First-principles data

Formula & Symmetry & Case & Functional & Remark & Substitutional energy [eV] \\
\hline
NbIrNiZn & I$\bar{4}$m2 & substitutional Co on the Ni site, substituted fraction x = 1/8 & r2SCAN meta-GGA & - & 0.26 \\
rhombohedral As$_2$Te$_3$ & - & substitutional Cd on the As site, substituted fraction x = 1/14 & r²SCAN+D4 & doubtful: it includes the strain energy of another functional's geometry & -0.71 \\
Ni$_3$In$_7$ & Im$\bar{3}$m & substitutional Mg on the In site (4-fold site), substituted fraction x = 1/28 & HSE06 hybrid DFT & - & 0.01 \\
MgZnSiO$_4$ & Pmc2$_1$ & substitutional Li on the Mg site, substituted fraction x = 1/4 & r2SCAN meta-GGA & - & 3.08 \\
BaSe$_3$ & Cmcm & substitutional I on the Se site (5-fold site), substituted fraction x = 1/24 & TM & doubtful: it includes the strain energy of another functional's geometry & -0.57 \\
TiSnS$_2$Se$_2$ & Imm2 & substitutional In on the Ti site, substituted fraction x = 1/6 & optB88-vdW & doubtful: it includes the strain energy of another functional's geometry & 2.77 \\
WPt$_6$Au & P4/mmm & substitutional Pd on the Au site, substituted fraction x = 1/4 & r²SCAN+SOC & doubtful: it includes the strain energy of another functional's geometry & -0.24 \\
TiSe & P-6m2 & S substituting for Se, 1 in 18 & r2SCAN meta-GGA & - & -0.64 \\
Ga$_6$NP$_2$As$_3$ & Pm & substitutional In on the Ga site (site 6 of 6), substituted fraction x = 1/12 & TM & doubtful: it includes the strain energy of another functional's geometry & 0.77 \\
ordered Sr$_{0.5}$Ca$_{0.5}$I$_2$ & P2/m & substitutional Te on the I site (next to 1 Ca and 2 Sr), substituted fraction x = 1/16 & HSE06+D3(BJ) & - & 2.84 \\
ordered GaAs$_{0.25}$Sb$_{0.75}$ & P$\bar{4}$m2 & substitutional Si on the Ga site (next to 2 As and 2 Sb), substituted fraction x = 1/16 & r2SCAN meta-GGA & doubtful & 1.33 \\
Cs$_2$Ca$_2$PAs & P4mm & substitutional Ag on the Ca site, substituted fraction x = 1/8 & optB88-vdW & doubtful: it includes the strain energy of another functional's geometry & 2.70 \\
orthorhombic SrHfO$_3$ & Pnma & substitutional Y on the Sr site, substituted fraction x = 1/8 & r2SCAN meta-GGA & - & 1.48 \\
Mg2SnSiAs4 & I-4 & Ca substituting for Mg (site 2 of 2), 1 in 10 & PET-MAD-S 1.6+D3(BJ) (machine-learned potential) & - & -0.62 \\
Ti$_3$Ga$_5$ & Pmmm & substitutional Ta on the Ti site (next to 8 Ga and 4 Ti), substituted fraction x = 1/12 & r2SCAN meta-GGA & - & 0.57 \\
ordered NbW$_{0.25}$Mo$_{0.75}$ & P4/mmm & substitutional Mn on the Mo site (site 1 of 2), substituted fraction x = 1/12 & r2SCAN meta-GGA & - & 0.61 \\